Calculated properties

formula, functional, barrier against return [eV]
Hg displaced from its lattice site in GaP at −2.5% strain, PBEsol with the dimer method, 0.124
Cd displaced from its lattice site in GaP at +1.5% strain, PBEsol with the dimer method, 0.179